First-principles data

When SrCu$_2$Ga(0001) surface [R$\bar{3}$m, no. 166] is calculated with r2SCAN, the specific surface energy is 0.86 J/m².
We ran r2SCAN0 on Ca$_7$Mn(O$_2$)$_8$ [P1, no. 1] and found that its site magnetic moment (max.) is 4.34 μ_B, its J$_s$ is 0.00 T and its ferromagnetic stabilization energy relative to the lowest competing magnetic order is -3 meV per magnetic atom.
When Sr$_2$MgTeO$_6$(31$\bar{1}$) surface [C2/m, no. 12] is calculated with r2SCAN+rVV10, the specific surface energy is 1.57 J/m².
When Ca$_7$SnTa$_{12}$O$_{38}$ [R3, no. 146] is calculated with r2SCANh, the magnetization M is 0.00 μ_B/atom.
When NASICON-type sodium zirconium arsenate is calculated with r2SCAN, the stabilisation energy of the self-trapped hole relative to the delocalised hole is 0.777 eV and the hole polaron level depth (ε$_{pol}$ − E$_{VBM}$) is 2.31 eV.
When Ti$_3$N [R$\bar{3}$c, no. 167] (face: (0 0 1), rich: N) is calculated with r2SCAN, the surface energy of the most stable (001) termination in the N-rich limit is 2.17 J/m² and the WF of the (001) termination with the lowest surface energy at the N-rich chemical potential limit is 4.52 eV.
When the (100) surface of Zr4C3 [C2/m] is calculated with the study of adsorption in HSE06+D4 (starting from r2SCAN's structures), the HSE06+D4 adsorption energy of hydrogen is -1.52 eV, the HSE06+D4 adsorption energy of chlorine is -3.45 eV and the difference in adsorption energies ΔE$_{ads}$(H) − ΔE$_{ads}$(Cl) from D4-corrected HSE06 is 1.93 eV.
When the (0001) surface of Ba3MgSi2O8 [P-3] is calculated with r2SCAN (remark: may be polar), the specific surface energy is 1.04 J/m².